Calculated properties

Q: What does HSE06 give for VP2O7 (space group P21)?
A: The computed band gap is 2.77 eV.

Q: What does PET-OMat-S (machine-learned potential) give for ReSnTe4 (space group P-6m2) (remark: doubtful: it includes the strain energy of another functional's geometry)?
A: The formation energy is 0.14 eV/atom.

Task: estimate the LDA result for ordered Hg0.75Cd0.25S0.5Te0.5 (space group P4/mmm) (P = 1.5 GPa).
Answer: volume 23.1 Å³/atom

Task: estimate the PBE+D3(BJ) result for TaWMo2Se8 (space group P-6m2) (-2.4% biaxial strain in the (0001) plane).
Answer: volume 19.4 Å³/atom

Q: What does r2SCAN give for Sr3In3Si2TaO14 (space group P321)?
A: The formation energy is -2.77 eV/atom.

Task: estimate the PBEsol result for InFe2P (space group P21) (-0.8% (100) biaxial strain).
Answer: volume 13.4 Å³/atom

Q: What does r2SCAN give for ordered K1.5Na0.5MnF4 (space group P-3m1)?
A: The magnetic moment is 0.71 μB/atom.

Task: estimate the PET-OMat-S (machine-learned potential) result for ordered Sc0.5In0.5N (space group R-3m) (+1% (11-20) biaxial strain).
Answer: lowest optical phonon at the zone centre (negative if imaginary) 120.5 cm⁻¹